AlInGa₆Te₆S₂ in Cm, No. 8 was studied in optPBE-vdW (remark: doubtful: it includes the strain energy of another functional's geometry), where its E_mix (ref. InGa₃Te₃S and AlGa₃Te₃S, both P3m1) equals -9.130 meV per atom.